First-principles data

- Bi5SbSeTe8, sheet, +1.5% uniaxial strain along a shortest lattice vector: PBEsol ionisation energy 5.3 eV